First-principles data

We ran r2SCAN on Ge at the Si position (6-fold site) in triclinic Fe$_3$Al$_2$Si$_3$ in P-1, triclinic (1 in 12) and found that its lattice constant a is 4.575 Å, its lattice constant b is 6.277 Å, its lattice constant c is 7.404 Å, its mean distance from the doped site to its 6 nearest neighbours is 2.440 Å and its change in volume per atom is 0.675 %.
We ran r2SCAN on Mn substituting for Sc (4-fold site) in Sc3Al3N2O6 in C2/m (1 in 6) and found that its lattice constant a is 10.14 Å, its lattice constant b is 5.916 Å, its lattice constant c is 6.001 Å, its mean distance from the doped site to its 4 nearest neighbours is 1.976 Å and its change in volume per atom is -1.197 %.
When hexagonal CaIn$_3$ in P6$_3$/mmc, hexagonal is calculated with r2SCAN, the lattice constant a is 6.792 Å and the lattice constant c is 5.188 Å.
We ran r2SCAN on orthorhombic Zn$_2$CdTe$_3$ in Cmc2$_1$, orthorhombic and found that its lattice constant a is 13.25 Å, its lattice constant b is 7.653 Å and its lattice constant c is 7.252 Å.